Task: estimate the r2SCAN meta-GGA result for hexagonal Ti3Ni2In3 in P-62m.
Answer: ρ 7.500 g/cm³, mean distance to the closest neighbouring atom 2.677 Å, cell length a 7.116 Å, lattice constant c 3.057 Å and average of the 11 shortest interatomic distances from the Ni site 2.741 Å